r²SCAN run on ZrMoO4 (P21/c, #14) finished: volume per atom = 12 Å^3/atom
the RPA on a reaction (on r2SCAN's orbitals, with some energies from r2SCAN) run on PbYF7 (P21, #4), reaction: cathode_Li (remark: from its rivals) finished: average potential for lithium uptake down to 1.5 V in the random phase approximation = 3.95 V
r²SCAN run on LaHfO (P-3, #147) finished: net spin moment = 0.0 μB per atom
r2SCAN+rVV10 run on Sb2SiSe7 (P21, #4) finished: ΔH_f = -0.3 eV/atom
HSEsol run on Na4Li7Cu3SnTe9 (C2221, #20) finished: calculated E_g = 1.1 eV
r2SCAN+rVV10 run on BiGeSe4 (P21/c, #14) finished: mass density = 5.66 g cm⁻³, formation energy ΔE_cp relative to the most competing phases = 65 meV atom⁻¹, cohesive energy (E_coh) = 3.17 eV/atom
r²SCAN run on CaAl4As4S (Pmn21, #31) finished: mass density = 3.46 g cm⁻³, formation energy ΔE_cp relative to the most competing phases = 15 meV atom⁻¹, cohesive energy (E_coh) = 4.07 eV/atom
r²SCAN run on NiSe (P21/c, #14) finished: ΔH_f = -0.3 eV/atom; vs observed: NiSe (phase not stated): formation enthalpy = -14.1 kcal/mol (298 K)
r2SCAN+U run on NiGaO3 (R3c) finished: net spin moment = 0.2 μB per atom
HSE06 fit to orders run on MnFeIn2O6 (P-6m2, #187), transition: Néel finished: Curie-Weiss temperature from HSE06 energy mapping = -783 K
r2SCAN+rVV10 run on Y2FeS4 (Fd-3m) finished: volume per atom = 23 Å^3/atom
r²SCAN run on Ga2Ge (P2/c, #13) finished: mass density = 5.70 g cm⁻³, formation energy ΔE_cp relative to the most competing phases = 29 meV atom⁻¹, cohesive energy (E_coh) = 3.16 eV/atom, N(E_F) = 0.12 per eV per atom
r2SCAN+rVV10 run on Zn2BeTe3 (P31, #144) finished: ΔH_f = -0.5 eV/atom
r²SCAN run on InZr3N5 (P63/mmc, #194) finished: ΔH_f = -1.2 eV/atom
PBEsol run on Sr7Ni2Pd15 (P-3m1, #164) finished: mass density = 8.55 g cm⁻³, formation energy ΔE_cp relative to the most competing phases = 29 meV atom⁻¹, N(E_F) = 0.49 per eV per atom
r2SCAN+U+rVV10 run on Mn2VI6 (Pnnm) finished: shear modulus G = 13 GPa, Young's modulus = 34 GPa
r2SCAN+rVV10 run on PO2F (P212121, #19) finished: mass density = 2.80 g cm⁻³, formation energy ΔE_cp relative to the most competing phases = 11 meV atom⁻¹, cohesive energy (E_coh) = 4.90 eV/atom
diffusion Monte Carlo on cohesion (with LDA's fixed nodes, against r2SCAN) run on LiI (P63/mmc, #194) finished: DMC correction to the cohesive energy = 0.12 eV/atom
r2SCAN+U+rVV10 run on CaCu2O3 (Cmmm, #65) finished: volume per atom = 12 Å^3/atom
r2SCAN+rVV10 run on CdIn2SnBi4 (312) surface (I-42m, #121) finished: surface formation energy = 0.5 J m-2
r2SCAN+rVV10 run on HfCoPdSn (F-43m, #216) finished: ΔH_f = -0.5 eV/atom
r2SCAN+rVV10 run on BaSO4 (P4/nmm, #129) finished: net spin moment = 0.0 μB per atom
PBEsol+DMFT at 600 K with a fixed double counting, paramagnetic run on CoPdSn (P4/nmm, #129), double counting: fixed, bands: pbesol, kelvin: 600 finished: E_g (DMFT, paramagnetic) = 0.0 eV, effective mass enhancement from dynamical mean-field theory = 2.64, γ per formula unit (DMFT) = 29.3 mJ/(mol K²), largest long-lived local moment along one axis in paramagnetic DMFT = 0.99 μ_B, highest DMFT-calculated instantaneous local moment along the quantization axis = 1.62 μ_B
r2SCAN+rVV10 run on LaCuSiTe4 (P32, #145) finished: net spin moment = 0.0 μB per atom
r2SCAN+U run on MgVO3 (Imma, #74) finished: ΔH_f = -2.7 eV/atom
r²SCAN run on ZrMnFe (P3m1, #156) finished: bulk modulus = 93 GPa
r2SCAN+U run on Mn5SiO12 (P-1), (10-1) surface finished: surface formation energy = 1.5 J m-2
r²SCAN run on Pd13Te3 (Fd-3m, #227) finished: bulk modulus = 148 GPa
r²SCAN run on Au3IrOF4 (P-1, #2) finished: net spin moment = 0.0 μB per atom
r2SCAN+U run on Y2Co(SO4)2(TeO3)2 (P-1, #2) finished: spin-spiral energy gain over the lowest collinear state = 0.0 meV per magnetic atom, deviation from collinearity of the nearest mutually rotated spins in the spin spiral = 0.00 degrees, twist rate of the spin spiral = 0 ° per nm
r²SCAN run on HfZr2N4 (Pnma, #62) finished: mass density = 7.81 g cm⁻³, formation energy ΔE_cp relative to the most competing phases = 167 meV atom⁻¹, cohesive energy (E_coh) = 6.94 eV/atom
r²SCAN run on Cs2KAgO(NO3)F (P3, #143), NM calculation finished: volume per atom = 21 Å^3/atom